* the reaction 5 Ti(N(CH3)2)4(g) + 9 SiH2I2(g) → Ti5Si3(s) + 6 SiHI3(g) + 20 CH3NCH2(g) + 16 H2(g): r²SCAN+rVV10//rev-vdW-DF2 (remark: this method missed its lab check, putting depositions too far uphill) electronic reaction energy 29.25 eV, reaction free energy with each gas at 1 bar (200 °C) 7.76 eV, reaction free energy with each gas at 1 bar (300 °C) 4.03 eV, reaction free energy with each gas at 1 bar (400 °C) 0.24 eV
* cation–anion co-doped tetragonal Hf0.5Zr0.5O2 (P42/nmc) with Gd on 12.5% of cation sites and F on 6.25% of anion sites, stress-free, one quasi-random Hf14Zr14Gd4O60F4 cell: r²SCAN+rVV10 effective coordination number of O 3.4, mean bond length of O 2.162 Å, effective coordination number of F 2.6, mean bond length of F 2.208 Å
* the aqueous cleavage of the Si-H bond of Si(SiH3)(OH)2-H (a cluster model of silicon) by HF2⁻ with NH4⁺, 3 further explicit waters, etchant at 1 mol/L, its parts already together, associative path: PBE0-D3(BJ)/SMD//B3LYP-D4 (remark: this method missed its lab check) Gibbs energy of the reactant complex relative to the separated reactants (25 °C) 10.9 kJ/mol, Gibbs energy of the first transition state relative to the separated reactants (Si-F forms, 25 °C) 48.5 kJ/mol, Gibbs energy of the intermediate relative to the separated reactants (adduct, 25 °C) 31.8 kJ/mol, Gibbs energy of the second transition state relative to the separated reactants (Si-H breaks and 2 H transfers, 25 °C) 55.4 kJ/mol, Gibbs energy of the product complex relative to the separated reactants (25 °C) -81.4 kJ/mol
* reaction Ru(acac)2(CO)2* → Ru(acac)2(CO)* + CO* on Ru(0001) precovered with 4.4 C2H5 per nm², 1.59 nm² cell, acac: acetylacetonate: harmonic transition-state theory on optB88-vdW//rev-vdW-DF2 (remark: the same calculation in rev-vdW-DF2 missed its lab check on clean surfaces' barriers; the layer rearranges into a higher form than its reference, and a lower one may exist; the search may have missed a lower arrangement of the layer; may be too fast, as any rise to the separated fragments isn't counted) log10 of the forward rate constant in s⁻¹ (200 °C) 8.9, log10 of the forward rate constant in s⁻¹ (300 °C) 9.6, log10 of the forward rate constant in s⁻¹ (400 °C) 10.1
* freestanding (001)-oriented ZrO2 thin film 6 cation layers thick, cut from the ferroelectric orthorhombic Pca2_1 phase, polar axis c, 1×2 cell, with 2 × (OH⁻ added on the positive face and H⁺ added on the negative face), doped with 1 La for Zr and 1 interstitial H per 53 Å² cell, dopants in the middle layers: r²SCAN+rVV10 (remark: not checked against measurements; includes a rearrangement of a face) solution energy (taking up hexagonal La2O3 and H2O and giving off monoclinic ZrO2) -0.152 eV per La
* aqueous reaction HF + H7FO6Si5 (SMILES F[Si]12O[SiH2]O[SiH](O[SiH2]O1)O[SiH2]O2) → H8F2O6Si5 (SMILES O[SiH2]O[SiH]1O[SiH2]O[Si](F)(F)O[SiH2]O1), undissociated molecules at 1 mol/L in pure water, no explicit solvent: ωB97M-V/SMD//B3LYP-D4 (remark: checked against only a few measurements; the continuum hydrates HF too weakly) Gibbs energy of reaction at 25 °C -11.8 kJ/mol, electronic energy of reaction -49.1 kJ/mol
* interstitial B at the metastable form of the coincidence interface of C54 TiSi2(001) with N-terminated TiN(111), most stable site, one solute atom per 1.38 nm², matched at 7:19 surface cells, rotated by 4.2°, TiN strained by -3.1% and -3.6%, with a the shortest axis and c the longest: r2SCAN (remark: an idealized interface, with no sites tried inside the TiN; the clean interface may be only metastable) shortest B-Si distance from the solute 1.93 Å, shortest B-Ti distance from the solute 2.48 Å, Bader charge of the B solute -2.25 e, Voronoi volume of the B solute 10.7 Å³
* dissociation of Si2Cl6* into SiCl2SiCl3* and Cl* on the Si-terminated NiSi2(111) surface precovered with 15.6 Si atoms/nm², 1.15 nm² cell: RPBE//rev-vdW-DF2 energy of the transition state relative to the gas-phase reactant 1.51 eV
* Al vacancy near the interface of Al0.5Ga0.5N strained in-plane to the GaN(0001) lattice, 1.6 Å into the Al0.5Ga0.5N from interface 1, the Ga face, (0001), of GaN against Al0.5Ga0.5N, at a site bonded to 4 N: HSE06 (remark: one site in one model; the defect moves or rebonds away from this site) net spin moment (charge state +2) 1 μB, shortest distance across the vacancy, N-N (charge state +2) 1.42 Å, largest Hirshfeld spin of one atom, on N (charge state +2) 0.58 μB
* exchange reaction SnH(CH3)3(g) + AlH3(g) → SnH2(CH3)2(g) + AlH2(CH3)(g): ωB97X-D3(BJ) activation entropy at 298 K and 1 bar (from separated reactants, singlet path) -153.5 J/(mol K), zero-point contribution to the activation enthalpy (from separated reactants, singlet path) 11.4 kJ/mol
* CoSi (space group P213), interstitial N, most stable site, N next to 2 Si and 3 Co, N taken from N2 gas: PBEsol on rescaled r²SCAN geometries (remark: not checked against measurements) solution energy (without zero-point energy) 2.72 eV, solution energy (with zero-point energy from r2SCAN) 2.77 eV
* gaseous TeH(OSiMe3), name: hydrido(trimethylsiloxo)tellurium: binary-encounter-Bethe (BEB) theory on Hartree-Fock orbitals with an ωB97M-V threshold (remark: this method missed its lab check) peak total electron-impact ionization cross section 18.1 Å²
* amorphous In-Ga-Zn oxide (In:Ga:Zn = 3:1:1), O atom (bonded to 1 In, 1 Ga and 2 Zn; 2.57 Å from the defect) at an O vacancy holding two H (charge +2; as one H on metal and a hydroxyl; the missing O was bonded to 2 In and 1 Ga; nearest metals Ga at 1.7 Å, In at 2.3 Å, In at 2.9 Å, In at 3.3 Å and Zn at 3.4 Å): r2SCAN (remark: such values missed their lab check; a learned potential made the glass; includes a lasting rearrangement of the glass; the sign means little, as η is near 1) quadrupole coupling C_Q of ¹⁷O -2.51 MHz, field-gradient asymmetry η 0.98
* diamond cubic Si (space group Fd-3m), Pt on Si's site next to Te on Si's site, in its lowest form at each charge: DD-r²SCAN lowest principal value of the elastic dipole (positive if it expands the crystal) (charge +2, Fermi level at the valence band top) 1.5 eV, middle principal value of the elastic dipole (positive if it expands the crystal) (charge +2, Fermi level at the valence band top) 1.5 eV, highest principal value of the elastic dipole (positive if it expands the crystal) (charge +2, Fermi level at the valence band top) 18.3 eV
* beta-gallia, pair made of a Sn atom occupying a Ga lattice site and a Be atom occupying a Ga lattice site, charge +1, spin 1/2, on the Ga site with 4 O at a mean 1.84 Å and the Ga site with 6 O at a mean 2.00 Å, about Cs symmetry, nucleus: Ga with 4 O at 1.83 to 1.88 Å, 3.36 Å from the atom with the most spin, mean of 2 alike: r²SCAN on HSE06 geometries quadrupole coupling eQVzz/h of ⁶⁹Ga 20.6 MHz, net spin on the atom (in its Voronoi cell) 0.000 electrons
* polar orthorhombic (Pca21) ZrO2 with Zn on 6.25% of the cation sites and Mo on 6.25% of the cation sites, stress-free, one quasi-random Zr28Zn2Mo2O64 cell, uniform polarization reversal with the polar and spacer layers swapping roles: r2SCAN (remark: the same calculation in r2SCAN+rVV10 missed its lab check; real films switch at far lower fields) intrinsic coercive field from the path's steepest slope (forward) 4.1 MV/cm, intrinsic coercive field from the path's steepest slope (backward) 5.1 MV/cm